Computed values

Calculations on hexagonal 2H-MoSe2 (P63/mmc) with Se sites 1% occupied by S (3.2×10²⁰ dopants/cm³) (bulk layered structure, periodically repeated neutral impurities, r2SCAN+rVV10 lattice of the pure host, spin-orbit coupling not included) with r2SCAN on r2SCAN+rVV10 geometries (remark: not checked against measurements) yield an energy of the conduction valley at 0.25 of the way from K to H relative to the band edge (undoped host) of 0.179 eV, a change on doping in the energy of the conduction valley at 0.25 of the way from K to H relative to the band edge of -0.010 eV, a depth of the valence valley at K below the valence band edge (undoped host) of 0.323 eV and a change on doping in the depth of the valence valley at K below the valence band edge of 0.007 eV.

Calculations on 2H-WSe2:Cl (P63/mmc, 6.25% Se-site substitution, [Cl] = 2.0×10²¹ cm⁻³) (bulk layered structure, periodically repeated neutral impurities, r2SCAN+rVV10 lattice of the pure host, spin-orbit coupling not included) with TASK on r2SCAN+rVV10 geometries (remark: not checked against measurements) yield an energy of the conduction valley at 0.25 of the way from K to H relative to the band edge (undoped host) of 0.096 eV, a change on doping in the energy of the conduction valley at 0.25 of the way from K to H relative to the band edge of 0.170 eV, a depth of the valence valley at K below the valence band edge (undoped host) of 0.222 eV and a change on doping in the depth of the valence valley at K below the valence band edge of -0.048 eV.

With TASK on r2SCAN+rVV10 geometries, we obtain for 2H-MoSe2 (P63/mmc) with F on 1% of the Se sites (3.2×10²⁰ cm⁻³) (bulk layered crystal, periodic array of neutral dopants, at the undoped r2SCAN+rVV10 lattice, site symmetry m, no spin-orbit coupling) (remark: not checked against measurements; another form is close in energy, and other methods may prefer it) an energy of the conduction valley at 0.25 of the way from K to H relative to the band edge (undoped host) of 0.033 eV, a change on doping in the energy of the conduction valley at 0.25 of the way from K to H relative to the band edge of -0.022 eV, a depth of the valence valley at K below the valence band edge (undoped host) of 0.329 eV and a change on doping in the depth of the valence valley at K below the valence band edge of 0.002 eV.

Calculations on hexagonal 2H-WSe2 (P63/mmc) with W sites 2% occupied by Re (3.2×10²⁰ dopants/cm³) (bulk layered material, dopants in the neutral charge state, periodically repeated, pristine-host r2SCAN+rVV10 cell, C2v (mm2) point symmetry at the dopant site, without SOC) with r2SCAN on r2SCAN+rVV10 geometries (remark: not checked against measurements; another form is close in energy, and other methods may prefer it) yield an energy of the conduction valley at 0.25 of the way from K to H relative to the band edge (undoped host) of 0.255 eV, a change on doping in the energy of the conduction valley at 0.25 of the way from K to H relative to the band edge of -0.025 eV, a depth of the valence valley at K below the valence band edge (undoped host) of 0.225 eV and a change on doping in the depth of the valence valley at K below the valence band edge of -0.008 eV.